Simulation summary

| Compound | Theory | Result |
|---|---|---|
| pyroxene-type BiGaO₃(100) on orthorhombic ScAlN₂(010) [wurtzite (10-10)] | r²SCAN+rVV10 with HSE06 band edges | valence band offset ΔEv (positive if lower in ScAlN₂) -0.423 eV; conduction band offset ΔEc (positive if lower in ScAlN₂) -1.69 eV |
| α-Mg₃Sb₂(0001) on cubic GaAs(110) | r²SCAN+rVV10 with HSE06 band edges | valence band offset ΔEv (positive if lower in GaAs) 0.351 eV; conduction band offset ΔEc (positive if lower in GaAs) -0.438 eV |
| rhombohedral MgAl₂Se₄(0001) on hexagonal MoTe₂(0001) | r²SCAN+rVV10 with HSE06 band edges | valence band offset ΔEv (positive if lower in MoTe₂) -0.446 eV; conduction band offset ΔEc (positive if lower in MoTe₂) 0.304 eV |
| 4H SiC(0001)A on hexagonal MoTe₂(0001) | r²SCAN+rVV10 with HSE06 band edges | valence band offset ΔEv (positive if lower in MoTe₂) -1.66 eV; conduction band offset ΔEc (positive if lower in MoTe₂) 0.272 eV |
| tetragonal Ba₄Sb₂O(001) on cubic BaO(100) | r²SCAN+rVV10 with HSE06 band edges | valence band offset ΔEv (positive if lower in BaO) 2.58 eV; conduction band offset ΔEc (positive if lower in BaO) 0.312 eV |
| cubic KCl(100) on sodalite-type Ca₄Al₆O₁₃(100) | r²SCAN+rVV10 with HSE06 band edges | valence band offset ΔEv (positive if lower in Ca₄Al₆O₁₃) -1.11 eV; conduction band offset ΔEc (positive if lower in Ca₄Al₆O₁₃) -0.113 eV |
| cubic AlP(111)A on hexagonal ZnS(0001)B [4H polytype] | r²SCAN+rVV10 with HSE06 band edges | valence band offset ΔEv (positive if lower in ZnS) 0.338 eV; conduction band offset ΔEc (positive if lower in ZnS) -0.838 eV |
| I4/m Ba2CaWO6(101) on P-3m1 CaI2(0001) | r²SCAN+rVV10 with HSE06 band edges | valence band offset ΔEv (positive if lower in CaI₂) 2.32 eV; conduction band offset ΔEc (positive if lower in CaI₂) 2.29 eV |
| tetragonal MnO₂(100) on cubic Ge(100) | r²SCAN+rVV10 with HSE06 band edges | valence band offset ΔEv (positive if lower in Ge) -1.79 eV; conduction band offset ΔEc (positive if lower in Ge) -0.691 eV |
| tetragonal Ba₂CaWO₆(112) on cubic InSb(110) | r²SCAN+rVV10 with HSE06 band edges | valence band offset ΔEv (positive if lower in InSb) -3.19 eV; conduction band offset ΔEc (positive if lower in InSb) 0.969 eV |
| orthorhombic BaCu₂Se₂(001) on rhombohedral Al₂O₃(0001) | r²SCAN+rVV10 with HSE06 band edges | valence band offset ΔEv (positive if lower in Al₂O₃) 2.92 eV; conduction band offset ΔEc (positive if lower in Al₂O₃) -3.59 eV |
| monoclinic Ba₂ZnO₃(001) on cubic SrTiO₃(110), lattice match 2 | r²SCAN+rVV10 with HSE06 band edges | valence band offset ΔEv (positive if lower in SrTiO₃) 0.437 eV; conduction band offset ΔEc (positive if lower in SrTiO₃) 1.57 eV |